Simulation summary

[MACE-MPA-0+D3(BJ) (machine-learned potential)] Ba2MgBi2 [No. 36]: enthalpy of formation = -0.80 eV/atom
[GGA-PBEsol] TiIr, (010)-oriented film, ~8 Å slab cut parallel to {110} of the tetragonal parent structure, with Ni occupying the outermost Ir sites: work function Φ = 4.07 eV
[vdW-DF3-opt1] Ti3WCo2 [No. 123], (101) facet, 11.5 Å thick: DOS near EF (about ±0.2 eV) = 1.107 states/eV per atom
[r2SCAN+SOC] HfW2MoSi8 [No. 69], Al atom occupying a Si lattice site (next to 1 Mo, 5 Si and 4 W), on 1 of 16 sublattice sites (remark: doubtful: it includes the strain energy of another functional's geometry): substitution energy = 0.13 eV
[r²SCAN] Ca2Mg3Ag [No. 194], Pb atom occupying an Ag lattice site, on 1 of 6 sublattice sites: a-axis lattice constant = 6.104 Å, cell parameter along the c axis = 9.740 Å, mean dopant-site bond length (CN = 6) = 3.095 Å, per-atom volume change ΔV/V0 = 0.919 %
[PET-OMAD-S (machine-learned potential)] VPt4 [I4/m]: stiffness matrix element C44 = 130.2 GPa, Poisson's ratio (Voigt–Reuss–Hill average) = 0.339, polycrystalline P-wave velocity = 4.628 km/s, speed of sound (shear waves, polycrystal) = 2.282 km/s, θD from the mean sound velocity = 312.9 K
[MVS] GeS2 [P42/nmc], Pt substituting for Ge, 1 in 8: reflectance R at λ = 589 nm = 19.83 %, index of refraction at 589 nm = 2.552, optical constant k at λ = 589 nm = 0.340, index of refraction at 193 nm = 2.722
[r²SCAN] Mg2FeCo3 [No. 166], Ga atom occupying a Co lattice site, on 1 of 12 sublattice sites: DOS near EF (about ±0.4 eV) = 0.645 states/eV per atom, spin polarisation near the Fermi level = -47.08 %, highest spin magnetic moment among all atomic sites = 2.721 μB
[HSE] Mg2ZnHgSe4 [No. 8]: average volume per atom = 26.2 Å^3/atom
[GGA-PBEsol] Ba5P4 [No. 64], (001) facet, 16.7 Å thick (remark: doubtful: this method may have relaxed the cell to another structure than the given one): valence band maximum below the vacuum level = 2.11 eV
[PET-OMat-S (machine-learned potential)] V3Au2 [No. 139], neutral vanadium on the Au site, supercell of 25 atoms, under gold-rich conditions: formation energy E_f = 0.69 eV
[r²SCAN] B27 titanium monosilicide, Sb atom occupying a Ti lattice site, on 1 of 16 sublattice sites: a-axis lattice constant = 6.572 Å, lattice parameter b = 3.661 Å, cell parameter along the c axis = 5.039 Å, mean dopant-site bond length (CN = 7) = 2.778 Å, per-atom volume change ΔV/V0 = 2.813 %